r²SCAN run on Sr2MgPoO6 (C2/m), Te substituting for Po, 1 in 4 (remark: doubtful) finished: ΔE_sub = -2.5 eV
PET-OMat-S (machine-learned potential) run on ZrNiGe2 (P4/nmm), neutral V(Zr) center, relative to the pure elements, supercell of 32 atoms finished: E_f = 3.7 eV
PBEsol run on Ti3Nb2Al2 (R-3m), (0001) face, 6.7-Å-thick slab finished: density of states within about 0.2 eV of the Fermi energy = 1.546 states/eV per atom
r²SCAN run on Fe3Si (P63/mmc), (0001) face, 4.1-Å-thick slab finished: calculated bandgap energy = 0.0 eV [lab value: bulk Fe3Si (Fm-3m): band gap 0 eV (metallic, no gap)]
DD-RSH-CAM run on AlVO4 (F-43m), Ru(V) center, site fraction 1/4 (remark: doubtful) finished: calculated largest spacing between adjacent energy levels near the Fermi level = 5.522 eV
BEEF-vdW run on Au5Cu, (100) thin film, ≈10-Å-thick layer finished: work function Φ = 5.1 eV
HSE12s run on Cs5HF4 (I4/m), (110) face, 6.7-Å-thick slab finished: VBM depth below vacuum = 3.8 eV
r²SCAN run on Li2MgSi (F-43m), neutral V(Mg) center, relative to the pure elements, supercell of 64 atoms (remark: doubtful) finished: E_f = -0.7 eV
r²SCAN run on MgV3O4F4 (Pm) finished: largest on-site spin moment = 1.781 μB
r²SCAN run on Ca3Ga4Si2 (C2/m) finished: shortest interatomic contact = 2.392 Å
r²SCAN run on BaIrGa2 (P63/mmc) finished: cell volume per atom = 24 Å³ per atom
PBEsol run on ordered Ta0.2Nb0.8W (P4/mmm), neutral V(W) center (site 2 of 3), relative to the pure elements, supercell of 40 atoms finished: E_f = 3.2 eV